Computed values

The etch step (*NH)SiF2(CH3) + HF(g) + H2O(g) → *NH2 + H2O(g) + SiF3(CH3)(g) (HF breaking the last Si-N back bond, with H2O as the proton's relay) on α-cristobalite SiO2(101) slab terminated by 4.9 single Si–OH groups per nm² of surface (simulation cell of 1.63 nm²) was studied in rev-vdW-DF2//r2SCAN+rVV10 (remark: not checked against measurements), where its total adsorption energy of the two co-adsorbed reactants (negative for exothermic adsorption) equals -1.32 eV, its net energy change from isolated reactants to isolated products equals -0.50 eV, its ΔE_r for the most favorable site identified (isolated reactants → isolated products) equals -0.64 eV, its energy of reaction from infinitely separated reactants to surface-bound products prior to desorption equals -1.25 eV and its total desorption energy of the two gaseous products equals 0.75 eV.
Within HSE06-D3(BJ)//r2SCAN+rVV10, the reaction N-Ti(NMe2)3* + NH3 + NH3 → N-Ti(NH2)(NMe2)2* + HNMe2 + NH3 (co-reactant's ligand exchange; following N-H* + Ti(NMe2)4 → N-Ti(NMe2)3* + HNMe2; the grafted Ti is bonded to one NH of the surface) on β-Si3N4(0001) terminated with 6.0 NH2 and 6.0 NH groups per nm² (in-plane supercell area of 1.50 nm²) (remark: not checked against measurements) is found to have an E_coads of both molecules prior to reaction, negative for binding of -0.62 eV, a net energy change from isolated reactants to isolated products of 0.07 eV, an E(separated products) − E(separated reactants) at the best site found of -0.07 eV, a net energy change for adsorption plus surface reaction, starting from separated reactants and excluding product desorption of -0.21 eV and a desorption energy of both gaseous products of 0.29 eV.
The etch step (*Si)3Si(OH) + HF(g) + HF(g) → (*Si)3SiF + HF(g) + H2O(g) (HF replacing OH, with a second HF as the proton's relay) on OH-passivated Si(111) with one OH per outermost Si atom (simulation cell of 1.15 nm²) was studied in RPBE//r2SCAN+rVV10 (remark: not checked against measurements), where its total adsorption energy of the two co-adsorbed reactants (negative for exothermic adsorption) equals -0.83 eV, its net energy change from isolated reactants to isolated products equals -0.37 eV, its energy of reaction from infinitely separated reactants to surface-bound products prior to desorption equals -1.06 eV and its total desorption energy of the two gaseous products equals 0.68 eV.